{"formula": "Bi2Se3O10", "sg": "C2/c", "case": "silicon atom occupying a selenium lattice site (3-fold site), sublattice concentration 1/6", "xc": "HSE", "substitutional energy [eV]": -5.18}
{"formula": "Hf3TiO8", "sg": "Pm", "case": "Nb substituting for Hf (site 3 of 3), 1 in 12", "xc": "SevenNet-l3i5 (machine-learned potential)", "substitutional energy [eV]": 3.12}
{"formula": "Ba5La3S8", "sg": "R-3m", "case": "selenium atom occupying a sulfur lattice site (next to 4 Ba and 2 La), sublattice concentration 1/16", "xc": "GGA-PBEsol", "substitutional energy [eV]": 0.35}
{"formula": "As2Te3", "sg": "P-1", "case": "P substituting for As, 1 in 14", "xc": "r²SCAN+D3(BJ)", "substitutional energy [eV]": 0.42}
{"formula": "Nb4CuSi", "sg": "P4/mcc", "case": "gold atom occupying a copper lattice site, sublattice concentration 1/4", "xc": "rMS-RPBEl", "remark": "doubtful: it includes the strain energy of another functional's geometry", "substitutional energy [eV]": -0.24}
{"formula": "Au3Cu", "sg": "Pm-3m", "case": "beryllium atom occupying a gold lattice site, sublattice concentration 1/24", "xc": "HSE", "substitutional energy [eV]": 0.37}
{"formula": "NbWCr2", "sg": "P4/mmm", "case": "molybdenum atom occupying a tungsten lattice site, sublattice concentration 1/8", "xc": "r²SCAN+SOC", "remark": "doubtful: it includes the strain energy of another functional's geometry", "substitutional energy [eV]": 0.07}
{"formula": "kagome metal KV3Sb5", "case": "gallium atom occupying an antimony lattice site (6-fold site), sublattice concentration 1/15", "xc": "GGA-PBEsol", "substitutional energy [eV]": 0.03}
{"formula": "PdCu6Zn", "sg": "P-6m2", "case": "platinum atom occupying a palladium lattice site, sublattice concentration 1/6", "xc": "HSE", "substitutional energy [eV]": -0.14}
{"formula": "Ti5VN3", "sg": "Cmmm", "case": "sulfur atom occupying a nitrogen lattice site (site 4 of 4), sublattice concentration 1/12", "xc": "HSE", "substitutional energy [eV]": 2.51}
{"formula": "H3Sn2PCO3Cl2", "sg": "P-1", "case": "germanium atom occupying a phosphorus lattice site, sublattice concentration 1/4", "xc": "optB88-vdW", "remark": "doubtful: it includes the strain energy of another functional's geometry", "substitutional energy [eV]": 3.41}
{"formula": "La2Ni2GeSi", "sg": "P4mm", "case": "As substituting for Si, 1 in 4", "xc": "PET-OMAD-S (machine-learned potential)", "substitutional energy [eV]": -0.74}
{"formula": "Hf2RhAl3", "sg": "R-3m", "case": "iron atom occupying a rhodium lattice site, sublattice concentration 1/4", "xc": "GGA-PBEsol", "substitutional energy [eV]": 1.45}
{"formula": "Ti3C2Si MAX phase", "case": "zinc atom occupying a titanium lattice site (6-fold site), sublattice concentration 1/24", "xc": "r²SCAN+D3(BJ)-ATM", "substitutional energy [eV]": 5.27}
{"formula": "φ-AgIn2", "case": "hafnium atom occupying an indium lattice site, sublattice concentration 1/16", "xc": "r²SCAN+D3(BJ)-ATM+SOC", "remark": "doubtful: it includes the strain energy of another functional's geometry", "substitutional energy [eV]": 0.46}
{"formula": "TaRu6Al5", "sg": "C2/m", "case": "nickel atom occupying a ruthenium lattice site (next to 7 Al, 6 Ru and 1 Ta), sublattice concentration 1/18", "xc": "HSE", "remark": "doubtful: it includes the strain energy of another functional's geometry", "substitutional energy [eV]": -0.28}
{"formula": "Pd5GaP", "sg": "P4/mmm", "case": "aluminum atom occupying a gallium lattice site, sublattice concentration 1/4", "xc": "HSE", "substitutional energy [eV]": -0.60}
{"formula": "Nb5As4", "sg": "I4/m", "case": "chromium atom occupying a niobium lattice site (12-fold site), sublattice concentration 1/15", "xc": "GGA-PBEsol", "substitutional energy [eV]": 0.98}
{"formula": "NiSe", "sg": "R-3m", "case": "copper atom occupying a nickel lattice site, sublattice concentration 1/14", "xc": "PET-OMat-S (machine-learned potential)", "remark": "doubtful: it includes the strain energy of another functional's geometry", "substitutional energy [eV]": 0.36}
{"formula": "SiO2", "sg": "P212121", "case": "gold atom occupying a silicon lattice site (site 2 of 2), sublattice concentration 1/16", "xc": "r²SCAN", "substitutional energy [eV]": 12.45}
{"formula": "Cd2ZnSSe2", "sg": "P3m1", "case": "aluminum atom occupying a zinc lattice site, sublattice concentration 1/4", "xc": "GGA-PBEsol", "substitutional energy [eV]": 0.46}
{"formula": "TaAs", "sg": "I41md", "case": "cadmium atom occupying a tantalum lattice site, sublattice concentration 1/18", "xc": "HSE", "remark": "doubtful: it includes the strain energy of another functional's geometry", "substitutional energy [eV]": 3.86}
{"formula": "orthorhombic CuGeO3", "sg": "Pmma", "case": "tellurium atom occupying a germanium lattice site, sublattice concentration 1/6", "xc": "MS-PBEl", "remark": "not the ground state; doubtful: it includes the strain energy of another functional's geometry", "substitutional energy [eV]": 2.15}
{"formula": "ordered In0.5Ga2.5NAs2", "sg": "Pm", "case": "bismuth atom occupying an arsenic lattice site (site 3 of 4), sublattice concentration 1/8", "xc": "SevenNet-0 (machine-learned potential)", "substitutional energy [eV]": 1.01}